Simulation summary

r²SCAN predicts that tetragonal MgTaNi2 (P4/mmm) (remark: metallic, and in good metals electrons carry most of the heat) has a κel at 300 K from the Wiedemann–Franz relation of 42 W m-1 K-1, a bulk modulus divided by modulus of rigidity of 2.53, a longitudinal elastic wave velocity (vl) of 4.49 km s⁻¹, a transverse elastic wave velocity vt of 2.29 km s⁻¹, a mean sound velocity vm of 2.56 km s⁻¹, a T_Debye of 317 K and a κL,min of 0.87 W m-1 K-1.

r²SCAN gives MnAuSn (F-43m) (remark: metallic, and in good metals electrons carry most of the heat) an electronic contribution to the thermal conductivity (WF law, PBEsol, 300 K) of 67 W m-1 K-1, a bulk modulus divided by modulus of rigidity of 3.22, a longitudinal elastic wave velocity (vl) of 3.64 km s⁻¹, a transverse elastic wave velocity vt of 1.71 km s⁻¹, a mean sound velocity vm of 1.92 km s⁻¹, a T_Debye of 207 K and a κL,min of 0.51 W m-1 K-1.

r²SCAN gives hexagonal MoRu7 (P-6m2) (remark: metallic, and in good metals electrons carry most of the heat) a κel at 300 K from the Wiedemann–Franz relation of 56 W m-1 K-1, a bulk modulus divided by modulus of rigidity of 1.68, a longitudinal elastic wave velocity (vl) of 6.97 km s⁻¹, a transverse elastic wave velocity vt of 4.02 km s⁻¹, a mean sound velocity vm of 4.46 km s⁻¹, a T_Debye of 554 K and a κL,min of 1.5 W m-1 K-1.

r²SCAN predicts that orthorhombic ZrPd2Pt (Cmcm) (remark: metallic, and in good metals electrons carry most of the heat) has an electronic contribution to the thermal conductivity (WF law, PBEsol, 300 K) of 43 W m-1 K-1, a bulk modulus divided by modulus of rigidity of 2.59, a longitudinal elastic wave velocity (vl) of 4.87 km s⁻¹, a transverse elastic wave velocity vt of 2.46 km s⁻¹, a mean sound velocity vm of 2.76 km s⁻¹, a T_Debye of 325 K and a κL,min of 0.85 W m-1 K-1.

r²SCAN gives tetragonal Mg2Rh4GaSn (P4/mmm) (remark: metallic, and in good metals electrons carry most of the heat) a κel at 300 K from the Wiedemann–Franz relation of 180 W m-1 K-1, a bulk modulus divided by modulus of rigidity of 1.84, a longitudinal elastic wave velocity (vl) of 5.65 km s⁻¹, a transverse elastic wave velocity vt of 3.17 km s⁻¹, a mean sound velocity vm of 3.53 km s⁻¹, a T_Debye of 429 K and a κL,min of 1.1 W m-1 K-1.

r²SCAN gives tetragonal LaIr2Al2 (I4/mmm) (remark: metallic, and in good metals electrons carry most of the heat) a κel at 300 K from the Wiedemann–Franz relation of 35 W m-1 K-1, a bulk modulus divided by modulus of rigidity of 5.18, a longitudinal elastic wave velocity (vl) of 4.11 km s⁻¹, a transverse elastic wave velocity vt of 1.61 km s⁻¹, a mean sound velocity vm of 1.82 km s⁻¹, a T_Debye of 204 K and a κL,min of 0.57 W m-1 K-1.

r²SCAN gives ThRuSi3 (I4mm) (remark: metallic, and in good metals electrons carry most of the heat) a κel at 300 K from the Wiedemann–Franz relation of 26 W m-1 K-1, a bulk modulus divided by modulus of rigidity of 1.93, a longitudinal elastic wave velocity (vl) of 5.43 km s⁻¹, a transverse elastic wave velocity vt of 3.01 km s⁻¹, a mean sound velocity vm of 3.35 km s⁻¹, a T_Debye of 383 K and a κL,min of 0.94 W m-1 K-1.

r²SCAN gives tetragonal LaNi4P3 (P4/mmm) (remark: metallic, and in good metals electrons carry most of the heat) a κel at 300 K from the Wiedemann–Franz relation of 18 W m-1 K-1, a bulk modulus divided by modulus of rigidity of 3.67, a longitudinal elastic wave velocity (vl) of 5.24 km s⁻¹, a transverse elastic wave velocity vt of 2.34 km s⁻¹, a mean sound velocity vm of 2.64 km s⁻¹, a T_Debye of 322 K and a κL,min of 0.92 W m-1 K-1.

r²SCAN gives LiCaSn (P-6m2) (remark: metallic, and in good metals electrons carry most of the heat) a κel at 300 K from the Wiedemann–Franz relation of 14 W m-1 K-1, a bulk modulus divided by modulus of rigidity of 1.23, a longitudinal elastic wave velocity (vl) of 4.48 km s⁻¹, a transverse elastic wave velocity vt of 2.80 km s⁻¹, a mean sound velocity vm of 3.08 km s⁻¹, a T_Debye of 314 K and a κL,min of 0.66 W m-1 K-1.

r²SCAN gives SrCu2Zn (R-3m) (remark: metallic, and in good metals electrons carry most of the heat) a κel at 300 K from the Wiedemann–Franz relation of 68 W m-1 K-1, a bulk modulus divided by modulus of rigidity of 2.37, a longitudinal elastic wave velocity (vl) of 3.97 km s⁻¹, a transverse elastic wave velocity vt of 2.06 km s⁻¹, a mean sound velocity vm of 2.31 km s⁻¹, a T_Debye of 251 K and a κL,min of 0.60 W m-1 K-1.

r²SCAN gives tetragonal Hf3Ru2Pd (P4/mmm) (remark: metallic, and in good metals electrons carry most of the heat) an electronic contribution to the thermal conductivity (WF law, PBEsol, 300 K) of 20 W m-1 K-1, a bulk modulus divided by modulus of rigidity of 2.72, a longitudinal elastic wave velocity (vl) of 4.56 km s⁻¹, a transverse elastic wave velocity vt of 2.26 km s⁻¹, a mean sound velocity vm of 2.54 km s⁻¹, a T_Debye of 292 K and a κL,min of 0.76 W m-1 K-1.

r2SCAN+rVV10 gives tetragonal YScTe (P4/nmm) (remark: metallic, and in good metals electrons carry most of the heat) a r²SCAN Wiedemann-Franz electronic thermal conductivity κel at 300 K of 17 W m-1 K-1, a bulk modulus divided by modulus of rigidity of 1.63, a longitudinal elastic wave velocity (vl) of 4.78 km s⁻¹, a transverse elastic wave velocity vt of 2.78 km s⁻¹, a mean sound velocity vm of 3.08 km s⁻¹, a T_Debye of 314 K and a κL,min of 0.67 W m-1 K-1.

r²SCAN predicts that cubic Sc3GaN (Pm-3m) (remark: metallic, and in good metals electrons carry most of the heat) has a κel at 300 K from the Wiedemann–Franz relation of 33 W m-1 K-1, a bulk modulus divided by modulus of rigidity of 1.25, a longitudinal elastic wave velocity (vl) of 7.51 km s⁻¹, a transverse elastic wave velocity vt of 4.67 km s⁻¹, a mean sound velocity vm of 5.15 km s⁻¹, a T_Debye of 600 K and a κL,min of 1.4 W m-1 K-1.

r²SCAN predicts that La3N2S (P-3m1) (remark: metallic, and in good metals electrons carry most of the heat) has a κel at 300 K from the Wiedemann–Franz relation of 20 W m-1 K-1, a bulk modulus divided by modulus of rigidity of 1.92, a longitudinal elastic wave velocity (vl) of 5.42 km s⁻¹, a transverse elastic wave velocity vt of 3.01 km s⁻¹, a mean sound velocity vm of 3.35 km s⁻¹, a T_Debye of 363 K and a κL,min of 0.84 W m-1 K-1.

r²SCAN gives tetragonal Ni6GeAs (P4/mmm) (remark: metallic, and in good metals electrons carry most of the heat) a κel at 300 K from the Wiedemann–Franz relation of 23 W m-1 K-1, a bulk modulus divided by modulus of rigidity of 2.45, a longitudinal elastic wave velocity (vl) of 5.89 km s⁻¹, a transverse elastic wave velocity vt of 3.03 km s⁻¹, a mean sound velocity vm of 3.39 km s⁻¹, a T_Debye of 453 K and a κL,min of 1.3 W m-1 K-1.

r²SCAN predicts that Sc2MgB6 (P6/mmm) (remark: metallic, and in good metals electrons carry most of the heat) has a κel at 300 K from the Wiedemann–Franz relation of 53 W m-1 K-1, a bulk modulus divided by modulus of rigidity of 0.99, a longitudinal elastic wave velocity (vl) of 11.3 km s⁻¹, a transverse elastic wave velocity vt of 7.41 km s⁻¹, a mean sound velocity vm of 8.11 km s⁻¹, a T_Debye of 1125 K and a κL,min of 3.2 W m-1 K-1.

r²SCAN gives orthorhombic Ti6SiN4 (Cmcm) (remark: metallic, and in good metals electrons carry most of the heat) a κel at 300 K from the Wiedemann–Franz relation of 12 W m-1 K-1, a bulk modulus divided by modulus of rigidity of 1.66, a longitudinal elastic wave velocity (vl) of 8.89 km s⁻¹, a transverse elastic wave velocity vt of 5.14 km s⁻¹, a mean sound velocity vm of 5.70 km s⁻¹, a T_Debye of 761 K and a κL,min of 2.1 W m-1 K-1.

r²SCAN predicts that LaGe5 (Immm) (remark: metallic, and in good metals electrons carry most of the heat) has a κel at 300 K from the Wiedemann–Franz relation of 20 W m-1 K-1, a bulk modulus divided by modulus of rigidity of 1.75, a longitudinal elastic wave velocity (vl) of 4.46 km s⁻¹, a transverse elastic wave velocity vt of 2.54 km s⁻¹, a mean sound velocity vm of 2.82 km s⁻¹, a T_Debye of 304 K and a κL,min of 0.69 W m-1 K-1.

r²SCAN gives tetragonal ordered Mg0.5Zn0.5Pt (P4/mmm) (remark: metallic, and in good metals electrons carry most of the heat) a κel at 300 K from the Wiedemann–Franz relation of 180 W m-1 K-1, a bulk modulus divided by modulus of rigidity of 2.40, a longitudinal elastic wave velocity (vl) of 4.36 km s⁻¹, a transverse elastic wave velocity vt of 2.26 km s⁻¹, a mean sound velocity vm of 2.53 km s⁻¹, a T_Debye of 307 K and a κL,min of 0.82 W m-1 K-1.

r²SCAN gives CaCu2Zn3 (P6/mmm) (remark: metallic, and in good metals electrons carry most of the heat) a κel at 300 K from the Wiedemann–Franz relation of 79 W m-1 K-1, a bulk modulus divided by modulus of rigidity of 2.16, a longitudinal elastic wave velocity (vl) of 4.69 km s⁻¹, a transverse elastic wave velocity vt of 2.51 km s⁻¹, a mean sound velocity vm of 2.81 km s⁻¹, a T_Debye of 331 K and a κL,min of 0.85 W m-1 K-1.

In the lab, AlAs (F-43m) shows a longitudinal speed of sound of 5.7 km/s (approximate, derived from GaAs/AlAs superlattice line frequencies with elastic model, along growth axis, Raman folded acoustic phonons). In the lab, AlAs (cubic, F-43m) shows a Debye temperature of 417 K (300 K). r²SCAN predicts that NiAs-type AlAs (P6_3/mmc) (remark: metallic, and in good metals electrons carry most of the heat) has a κel at 300 K from the Wiedemann–Franz relation of 19 W m-1 K-1, a bulk modulus divided by modulus of rigidity of 2.19, a longitudinal elastic wave velocity (vl) of 5.66 km s⁻¹, a transverse elastic wave velocity vt of 3.01 km s⁻¹, a mean sound velocity vm of 3.37 km s⁻¹, a T_Debye of 382 K and a κL,min of 0.94 W m-1 K-1.

r²SCAN gives CaTi2Ir2 (I4/mmm) (remark: metallic, and in good metals electrons carry most of the heat) a κel at 300 K from the Wiedemann–Franz relation of 20 W m-1 K-1, a bulk modulus divided by modulus of rigidity of 4.05, a longitudinal elastic wave velocity (vl) of 4.52 km s⁻¹, a transverse elastic wave velocity vt of 1.95 km s⁻¹, a mean sound velocity vm of 2.20 km s⁻¹, a T_Debye of 244 K and a κL,min of 0.65 W m-1 K-1.

r²SCAN predicts that cubic PdAg3 (Pm-3m) (remark: metallic, and in good metals electrons carry most of the heat) has a κel at 300 K from the Wiedemann–Franz relation of 340 W m-1 K-1, a bulk modulus divided by modulus of rigidity of 3.63, a longitudinal elastic wave velocity (vl) of 3.92 km s⁻¹, a transverse elastic wave velocity vt of 1.76 km s⁻¹, a mean sound velocity vm of 1.98 km s⁻¹, a T_Debye of 232 K and a κL,min of 0.64 W m-1 K-1.

r²SCAN gives monoclinic Ba2Ag3In (Cm) (remark: metallic, and in good metals electrons carry most of the heat) a κel at 300 K from the Wiedemann–Franz relation of 10 W m-1 K-1, a bulk modulus divided by modulus of rigidity of 2.75, a longitudinal elastic wave velocity (vl) of 2.74 km s⁻¹, a transverse elastic wave velocity vt of 1.36 km s⁻¹, a mean sound velocity vm of 1.52 km s⁻¹, a T_Debye of 147 K and a κL,min of 0.32 W m-1 K-1.

r²SCAN predicts that tetragonal TaIr (P4/mmm) (remark: metallic, and in good metals electrons carry most of the heat) has an electronic contribution to the thermal conductivity (WF law, PBEsol, 300 K) of 52 W m-1 K-1, a bulk modulus divided by modulus of rigidity of 2.55, a longitudinal elastic wave velocity (vl) of 4.80 km s⁻¹, a transverse elastic wave velocity vt of 2.44 km s⁻¹, a mean sound velocity vm of 2.73 km s⁻¹, a T_Debye of 324 K and a κL,min of 0.85 W m-1 K-1.

r²SCAN predicts that orthorhombic MoPt2 (Immm) (remark: metallic, and in good metals electrons carry most of the heat) has a PBEsol+SOC carrier thermal conductivity LσT at 300 K of 44 W m-1 K-1, a bulk modulus divided by modulus of rigidity of 2.04, a longitudinal elastic wave velocity (vl) of 5.25 km s⁻¹, a transverse elastic wave velocity vt of 2.86 km s⁻¹, a mean sound velocity vm of 3.19 km s⁻¹, a T_Debye of 384 K and a κL,min of 1.0 W m-1 K-1.

r²SCAN gives Zr4CuO2 (Cmcm) (remark: metallic, and in good metals electrons carry most of the heat) a κel at 300 K from the Wiedemann–Franz relation of 13 W m-1 K-1, a bulk modulus divided by modulus of rigidity of 2.11, a longitudinal elastic wave velocity (vl) of 6.25 km s⁻¹, a transverse elastic wave velocity vt of 3.36 km s⁻¹, a mean sound velocity vm of 3.76 km s⁻¹, a T_Debye of 452 K and a κL,min of 1.2 W m-1 K-1.

r²SCAN gives orthorhombic Y3Ge5 (remark: metallic, and in good metals electrons carry most of the heat) a κel at 300 K from the Wiedemann–Franz relation of 6.0 W m-1 K-1, a bulk modulus divided by modulus of rigidity of 1.69, a longitudinal elastic wave velocity (vl) of 4.81 km s⁻¹, a transverse elastic wave velocity vt of 2.76 km s⁻¹, a mean sound velocity vm of 3.07 km s⁻¹, a T_Debye of 329 K and a κL,min of 0.74 W m-1 K-1.

r²SCAN predicts that tetragonal VRh2Pd (P4/mmm) (remark: metallic, and in good metals electrons carry most of the heat) has a κel at 300 K from the Wiedemann–Franz relation of 28 W m-1 K-1, a bulk modulus divided by modulus of rigidity of 1.86, a longitudinal elastic wave velocity (vl) of 6.10 km s⁻¹, a transverse elastic wave velocity vt of 3.41 km s⁻¹, a mean sound velocity vm of 3.80 km s⁻¹, a T_Debye of 472 K and a κL,min of 1.3 W m-1 K-1.

r²SCAN predicts that cubic NiZnSb (F-43m) (remark: metallic, and in good metals electrons carry most of the heat) has a κel at 300 K from the Wiedemann–Franz relation of 95 W m-1 K-1, a bulk modulus divided by modulus of rigidity of 2.72, a longitudinal elastic wave velocity (vl) of 4.56 km s⁻¹, a transverse elastic wave velocity vt of 2.26 km s⁻¹, a mean sound velocity vm of 2.54 km s⁻¹, a T_Debye of 295 K and a κL,min of 0.77 W m-1 K-1.

r²SCAN gives NbPt (P4/mmm) (remark: metallic, and in good metals electrons carry most of the heat) a κel at 300 K from the Wiedemann–Franz relation of 75 W m-1 K-1, a bulk modulus divided by modulus of rigidity of 2.02, a longitudinal elastic wave velocity (vl) of 5.29 km s⁻¹, a transverse elastic wave velocity vt of 2.89 km s⁻¹, a mean sound velocity vm of 3.22 km s⁻¹, a T_Debye of 379 K and a κL,min of 0.96 W m-1 K-1.

r²SCAN predicts that trigonal BaSrPd2P2 (P-3m1) (remark: metallic, and in good metals electrons carry most of the heat) has a κel at 300 K from the Wiedemann–Franz relation of 26 W m-1 K-1, a bulk modulus divided by modulus of rigidity of 2.25, a longitudinal elastic wave velocity (vl) of 4.53 km s⁻¹, a transverse elastic wave velocity vt of 2.39 km s⁻¹, a mean sound velocity vm of 2.67 km s⁻¹, a T_Debye of 279 K and a κL,min of 0.64 W m-1 K-1.